Computed values

Mg2Zn5Ga3 (space group Ibam) by r2SCAN => L* 86, color coordinate a* 1, colour coordinate b* 0.00, CIELAB chroma C* 1
CePdGa (space group Pnma) by r2SCAN => ρλ along the worst axis 27.4 ×10⁻¹⁶ Ω m², spin polarisation of the current -10 %